P63mc ZnO containing 2.6×10²¹ cm⁻³ of Se_O substitutional defects (6.25% of O sites) (periodically repeated neutral dopants, lattice constants fixed at the undoped r2SCAN values, no SOC) was studied in TASK on r2SCAN geometries (remark: not checked against measurements; the valence band edge is ill-defined), where its calculated mean energy of the Se p level in the gap (above the valence band edge) equals 0.24 eV, its calculated bottom of the Se p level in the gap (above the valence band edge) equals -0.13 eV, its calculated top of the Se p level in the gap (above the valence band edge) equals 0.64 eV, its electron occupancy of the Se p-derived defect level in the gap equals 100 % and its share on Se of the Se p level in the gap equals 29 %.

Within HSE, P(Si)–C(N) in beta-silicon nitride (charge +1, spin 1/2, on the N site with 3 Si at a mean 1.73 Å, about Cs symmetry, nucleus: N with 1 P at 1.66 Å and 2 Si at 1.78 Å, 2.77 Å from the atom with the most spin, mean of 2 alike) is found to have a ¹⁴N isotropic hyperfine coupling constant of 3.56 MHz, a ¹⁴N dipolar HFCC A_dip (A∥ = A_iso + 2A_dip) of 1.28 MHz, a ¹⁴N nuclear quadrupole coupling constant of -3.17 MHz, an EFG asymmetry (V_xx − V_yy)/V_zz of 0.64, a net spin within the atom's Voronoi cell of 0.019 electrons and a PAW-sphere s spin population of the atom of 0.001 electrons.

An O atom (bonded to 2 Si at 1.61 to 1.64 Å with an angle of 139°; 3.5 Å from the defect's centre; 0.8 Å into the amorphous SiO2 from the Si0.75Ge0.25/SiO2 interface at the channel's lower face) at a Si dangling bond (backed by two Ge and one Si) (charge 0; spin moment 1 μB; 0.6 Å into the Si0.75Ge0.25 from the Si0.75Ge0.25/SiO2 interface at the channel's lower face) in a stack of HfO2/SiO2 on Si0.75Ge0.25(001) strained to Si was studied in HSE06 ΔSCF (remark: atoms' shifts narrowly missed their lab check; one small model of the interface; the alloy is an ordered stand-in; the mean of any spin-split line), where its O 1s BE shift vs. the mean BE inside defect-free a-SiO₂ on the channel's top surface equals -0.78 eV.

Within scalar-relativistic Hartree-Fock, a neutral Ni atom interacting with a neutral Ag atom in vacuum (energies in the center-of-mass system, collision at zero impact parameter, lowest state found) (remark: not checked against measurements) is found to have an apsis of the collision at 1000 eV of 0.610 Å and an apsis of the collision at 3000 eV of 0.4391 Å.

Within harmonic transition-state theory on rev-vdW-DF2, the reaction CH3N(CH)CH2* → CH3NCH2* + CH* on Al-terminated RuAl(100) (remark: this method missed its lab check on barriers) is found to have a lg(k_fwd/s⁻¹) at 200 °C of 3.8, a lg(k_fwd/s⁻¹) at 300 °C of 5.6, a lg(k_fwd/s⁻¹) at 400 °C of 6.8 and a 300 °C reverse rate constant per site at unit coverages, log10(k/s⁻¹) of 6.9.

an O vacancy with one H inside, in amorphous InGaO (cation ratio In:Ga = 1:2) was studied in HSE06 (relaxed in HSE06) (remark: a learned potential made the glass; not checked against measurements; the RPA puts such levels lower in energy; some of its traps are shallow in r2SCAN, and may ionise in a larger cell), where its σ of ε(+1/-1) over sites equals 0.29 eV and its site-to-site variation (standard deviation) of the +1/-1 level, after any energetically favorable hop at each charge equals 0.27 eV.

Within HISS, the Mn(Si) defect in 4H-silicon carbide (h configuration on the Si sublattice, M(q = -1) = 4 μ_B, M(q = -2) = 5 μ_B) is found to have a mass-weighted lattice relaxation ΔQ between the -1 and -2 charge states of 0.64 amu^½ Å and a max. atomic displacement, -1/-2 of 0.08 Å.

Within r2SCAN+rVV10//rev-vdW-DF2, CH₃C(O)CC(CH₂)O* dissociation to CH₃C(O)CC(CH)O* + H* at the (211) surface of iridium (remark: not checked against measurements) is found to have a reaction energy E_rxn, non-interacting separate adsorbates of -0.48 eV.

An O atom (neighbours In at 2.08 Å (which has 4 O), In at 2.10 Å (6 O), In at 2.12 Å (6 O); 3.67 Å from the defect) at interstitial H (charge -1; as H on metal; nearest metals In at 1.8 Å, Zn at 1.8 Å, In at 3.0 Å, Zn at 3.1 Å and Zn at 3.2 Å) in amorphous In-Ga-Zn oxide (In:Ga:Zn = 2:1:2) was studied in HSE06 ΔSCF on r2SCAN geometries (remark: not checked against measurements; a learned potential made the glass; usually not the lowest form at this charge; without the cell's charged background, about 0.2 eV higher per unit of positive charge), where its O 1s core-level shift (CLS) from the mean O binding energy in the pristine film equals -0.57 eV.

Within transition-state theory on PBEsol with r2SCAN+rVV10's prefactor, a lone molybdenum adatom at a close-packed step on Mo(110) whose edge has germanium in every second site (remark: the same calculation in r2SCAN+rVV10 missed its lab check on barriers; the adatom is metastable, as it's lower once it enters or rearranges the surface; the added element's arrangement is assumed; the prefactor is assumed, and may be tenfold off) is found to have an exchange-mediated step-descent rate per path, 25 °C of 2.3e+06 s⁻¹, an exchange-mediated step-descent rate per path, 100 °C of 3.6e+07 s⁻¹, an exchange-mediated step-descent rate per path, 250 °C of 8.4e+08 s⁻¹ and an exchange-mediated step-descent rate per path, 400 °C of 4.8e+09 s⁻¹.

Within r2SCAN + Boltzmann transport with a constant mean free path, Lu₃BC₃ in #63 (crystal structure from r²SCAN, cell edges a, b, c in order of increasing length) (remark: this method missed its lab check; the bands' parts of the mean Hall coefficient nearly cancel, so unequal scattering could change even its sign) is found to have a weak-field ordinary Hall coefficient at 295 K with the magnetic field along the a axis of -22.5 ×10⁻¹⁰ m³/C, an ordinary R_H (B ∥ b, B → 0, 295 K) of -19.8 ×10⁻¹⁰ m³/C, a normal Hall coefficient at 295 K in a weak magnetic field parallel to c (negative for n-type conduction) of 29.0 ×10⁻¹⁰ m³/C and a direction-averaged ordinary low-field Hall coefficient R_H at 295 K (negative for electrons) of -4.45 ×10⁻¹⁰ m³/C.

V_O with added N near the a-Al₂O₃/a-SiO₂ interface (z = 0.6 Å into amorphous Al₂O₃, with z = 0 at interface 1) was studied in HSE (remark: one site in one model), where its total spin magnetic moment (q = +3) equals 0.00 Bohr magnetons, its shortest bond length of the N atom, to O, charge state +3 equals 1.201 Å and its IAO partial charge on N (charge state +3) equals -0.10 e.